Task: estimate the DD-PBE0 result for the O-site N dopant in amorphous InGaZnO (In/Ga/Zn = 2/2/1) (at an O site originally bonded to Zn at 1.91 Å, In at 2.14 Å, In at 2.18 Å, In at 2.25 Å) (remark: a learned potential made the glass; not checked against measurements, and a related check on crystals missed; a single hole may be bound too weakly; one site in one model).
Answer: correlation energy U including structural relaxation 0.36 eV

Task: estimate the r2SCAN result for β-Ga₂O₃:Ti (C2/m) with [Ti] = 1.6×10²¹ cm⁻³ (4.17% of the Ga sites) (periodic array of neutral dopants, site beside 6 O, at the undoped r2SCAN lattice, site symmetry m, no spin-orbit coupling) (remark: the same calculation in HSE06 missed its lab check; dopant states pin the Fermi level, so the carrier count is an estimate).
Answer: rigid-band optical effective mass of the undoped host along the a axis at the same electron density 0.302 m0, b-axis optical mass m*_opt (undoped host, rigid bands, same electron concentration) 0.302 m0 and optical mass m*_opt normal to the ab plane (undoped host, rigid bands, same electron concentration) 0.291 m0

Q: What does transition-state theory on optB88-vdW//r²SCAN+rVV10 give for the reaction OH* + ethanedithiol → C2H5S2* + H2O (ethanedithiol = 1,2-ethanedithiol) on amorphous Al2O3 with 7.2 OH per nm² (1.11 nm² cell, gas at 10 Pa) (remark: r2SCAN+rVV10 missed its lab check on sticking probabilities; one patch of a glass that a learned potential made; the slab has a lower form)?
A: The Arrhenius activation energy of the surface reaction starting from the adsorbed state at 250 °C is 0.58 eV, the base-10 logarithm of the unimolecular rate constant from the adsorbed state in s⁻¹ at 250 °C is 5.8, the log10 of the back-reaction rate constant in s⁻¹ at 250 °C is 10.9 and the log10 of the fraction of impinging molecules that react at 250 °C is -2.6.

Q: What does r²SCAN-D4/SMD//B3LYP-D4 with no outer waters give for the aqueous conversion of [Hf(H3SiO4)2(OH)2(H2O)2] (octahedral, singlet, ligand bound by 2 O, protonated at O ×6) to [Hf(H3SiO4)2(OH)2(H2O)3] (pentagonal bipyramidal, singlet, ligand bound by 2 O, protonated at O ×6) (balanced by liquid water; ligand, in any protonation state: silicate) (remark: not checked against measurements)?
A: The Gibbs energy change under standard-state conditions at 25 °C is 22.0 kJ/mol.

Q: What does PBEsol give for fluorite-type nickel disilicide?
A: The lattice parameter a is 5.3899 Å.
Experimentally, NiSi2 (Fm-3m) has a = 5.395 Å (fluorite).

Q: What does r²SCAN+rVV10 give for dicarbonyl(cyclopentadienyl)(ethyl)ruthenium adsorbed on amorphous SiO₂ surface bearing 4.1 OH groups per nm² (1.45 nm² cell) (remark: one patch of a glass that a learned potential made; the slab has a lower form)?
A: The shortest adsorbate–surface O–H distance (O of the adsorbate, H of the surface) is 1.78 Å and the net Bader charge on the adsorbed molecule is 0.03 e.

Task: estimate the LAK + Landauer transport result for interstitial carbon at an asymmetric 70° grain boundary in hexagonal close-packed ruthenium, boundary planes (10 6̄ 4̄ 1)/(8 6̄ 2̄ 9̄) (site ranked 69 of 94 from the most stable by a learned potential, 0.99 solute atoms per nm²) (remark: the same calculation in r2SCAN missed its lab check on pure metals' clean boundaries).
Answer: impurity-induced excess boundary resistance (resistance × area) 0.032 fΩ m², specific resistance 0.797 fΩ m², ⟨R⟩ for electrons impinging from the (10 6̄ 4̄ 1) grain 52.9 %, ⟨R⟩ for electrons impinging from the (8 6̄ 2̄ 9̄) grain 58.6 % and area-normalized Landauer conductance 0.6991 ×10¹⁵ S/m²

Task: estimate the ωB97M-V//ωB97X-D3(BJ) result for the gas-phase dissociation CH3CO⁺ → CH2=C=O + H⁺ (parent molecule: acetyl radical) (remark: not checked against measurements).
Answer: dissociation energy at 0 K 8.30 eV